At the MACE-MPA-0 (machine-learned potential) level, a neutral vacant Pd site in PdAuSnBi in P3m1, #156 (36-atom supercell, referenced to the pure elements) shows a formation energy of 0.92 eV.